Calculated properties

DD-PBE0 on HSE06 geometries predicts that a N dopant on an O site adjacent to a Ca dopant on a Hf site in monoclinic HfO2 in #14 (charge -2, spin 1/2, on the O site with 4 Hf at a mean 2.20 Å, about C1 symmetry, nucleus: O with 3 Hf at 2.04 to 2.17 Å, 2.77 Å from the atom with the most spin) has an isotropic ¹⁷O hyperfine coupling a of -9.20 MHz, an axial ¹⁷O hyperfine coupling b (A∥ = a + 2b) of -5.70 MHz, a quadrupole coupling eQVzz/h of ¹⁷O of -0.69 MHz and a net spin on the atom (in its Voronoi cell) of 0.033 electrons.